## Pb<sub>2</sub>ZrTiO<sub>6</sub> (PZT 50/50) (R3m, rhombohedral), Rh<sub>Zr</sub>
r²SCAN results
remark: the spin is unsure
unpaired electron number in the q = +2 state: 3
unpaired electron number in the q = +1 state: 2
unpaired electron number in the q = 0 state: 1
unpaired electron number in the q = -1 state: 0.0
unpaired electron number in the q = -5 state: 0.0
local magnetic moment on the Rh atom in charge state +2, within its PAW sphere: 1.27 Bohr magnetons

## Li/P co-substituted GaN in the layered hexagonal phase, kept flat, with cation-site fractions of 8.33% and 8.33%, respectively, zero stress, one Ga<sub>40</sub>Li<sub>4</sub>P<sub>4</sub>N<sub>48</sub> special quasirandom structure (SQS)
r2SCAN+rVV10 results
effective coordination number of N: 3.5
d<sub>mean</sub>(N), bond length: 1.903 Å

## reaction Ni(CH2CHCH2)(Cp)* + H* → Ni(Cp)* + CH3CHCH2* on Al-terminated Ni2Al3(10-11)
optB88-vdW//rev-vdW-DF2 results
remark: this method puts whole depositions too far uphill
ΔE<sub>rxn</sub> (species adsorbed separately): -3.40 eV

## amorphous 2:3:1 indium-gallium-zinc oxide, Zn atom (bonded to 5 O; 3.94 Å from the defect) at an O vacancy holding one H (charge +1; as H on metal; the missing O was bonded to 1 In, 2 Ga and 1 Zn; nearest metals Ga at 2.0 Å, Zn at 2.1 Å, In at 2.3 Å, Ga at 2.4 Å and Ga at 3.4 Å)
HSE06 on r2SCAN geometries results
remark: such values missed their lab check; a learned potential made the glass; includes a lasting rearrangement of the glass
C_Q (e²qQ/h) of ⁶⁷Zn: 20.2 MHz

## Ga7AlAs8 (F-43m), interstitial K, an ordered alloy
DD-RSH-CAM results
remark: a lower state may be missing; this method missed its lab check
maximum stable charge state: 1 e
minimum stable charge q<sub>min</sub>: 0.00 e

## anatase TiO2 (I41/amd) with F on 3.12% of the O sites (1.8×10²¹ cm⁻³), periodic array of neutral dopants, at the undoped r2SCAN lattice, no spin-orbit coupling
r²SCAN results
remark: the same calculation in HSE06 missed its lab check
calculated ΔE<sub>g</sub> on doping (host-like band edges): 0.137 eV

## amorphous 5:1:3 indium-gallium-zinc oxide, O atom (bonded to 1 In and 3 Zn; 3.33 Å from the defect) at interstitial H (charge -1; as a hydroxyl; nearest metals Zn at 2.5 Å, Zn at 2.8 Å, In at 2.8 Å, In at 2.8 Å and Zn at 2.8 Å)
HSE06 on r2SCAN geometries results
remark: such values missed their lab check; a learned potential made the glass; it may ionize in a larger cell; metals trap two of the electrons, and in HSE06 such forms are almost never as stable as charge +1; includes a lasting rearrangement of the glass
¹⁷O QCC (C_Q): -3.18 MHz

## HfC (Fm-3m), Rh on C's site
optB86b-vdW on r2SCAN geometries results
remark: not checked against measurements
Rh impurity formation energy, referenced to bulk Rh and diamond: 4.88 eV

## unsupported 6-cation-layer HfO<sub>2</sub> (-111) slab cleaved from the monoclinic P21/c phase, adsorbate-free, 1 Ca substituted for Hf and 1 O removed per 44 Å² cell, Ca at the film center
r2SCAN+rVV10 results
remark: not checked against measurements
average bond-vector change from doping in the 1-from-surface cation layer, both-face mean: 0.06 Å
average bond-vector change from doping in the 2-from-surface cation layer, both-face mean: 0.09 Å
average bond-vector change from doping in the 3-from-surface cation layer, both-face mean: 0.27 Å

## gas-phase abstraction by OH from the cobalt complex Co(tmeda)Cl<sub>2</sub>, yielding Co(CH<sub>3</sub>N(CH<sub>2</sub>)CH<sub>2</sub>CH<sub>2</sub>N(CH<sub>3</sub>)CH<sub>3</sub>)Cl<sub>2</sub> and H<sub>2</sub>O, tmeda: tetramethylethylenediamine
transition-state theory with Eckart tunneling on ωB97M-V//ωB97X-D3(BJ) results
remark: not checked against measurements; spin-contaminated; a far lower saddle may exist; overstated, as the saddle lies below the reactants
log10 of the bimolecular rate constant in cm³/(molecule·s) at 100 °C (high-pressure limit): -10.4
log10 of the bimolecular rate constant in cm³/(molecule·s) at 200 °C (high-pressure limit): -11.1
log10 of the bimolecular rate constant in cm³/(molecule·s) at 300 °C (high-pressure limit): -11.5
log10 of the bimolecular rate constant in cm³/(molecule·s) at 400 °C (high-pressure limit): -11.8

## reaction CH3* → CH2* + H* on Si-terminated CoSi2(111) precovered with 5.4 CH3 per nm², supercell area of 1.12 nm²
r2SCAN+rVV10//rev-vdW-DF2 results
remark: the same calculation in rev-vdW-DF2 missed its lab check on clean surfaces' barriers; the surface itself rearranges; counts from the reactant's rearranged layer
reverse activation barrier from the separately adsorbed products: 0.47 eV
coverage-induced shift of the transition-state energy from its clean-surface value, both relative to the gas phase: 0.28 eV

## Zr<sub>3</sub>Al (Pm-3m, cubic), Vac<sub>Al</sub>–N<sub>i</sub> center
RPBE + defect scattering theory results
remark: not checked against measurements; probably only metastable against splitting into two defects
dρ_0/dc (c → 0): 18.2 μΩ cm per at.%